Computed values

CdSSe₅Zn₅ [P3m1, #156], under uniaxial strain of -0.8% in the [112̄0] direction by HSE06 → computed E_gap 2.3 eV
KRuS₃ [R3̄m, #166] by rMGGAC → computed E_gap 0.0 eV
Au₃Co₂Cu₅Fe₂ [Cm, #8], biaxial ε∥ = -1.5%, (001) plane by r2SCAN → computed E_gap 0.0 eV
BaGe3Te4 [Pm] by WC → computed E_gap 0.6 eV